First-principles data

When TlBaSBr [R3m] is calculated with r²SCAN+rVV10, the shortest Ba–S bond length is 3.08 Å, the shortest Tl–S bond length is 3.12 Å and the shortest Ba–Br bond length is 3.27 Å.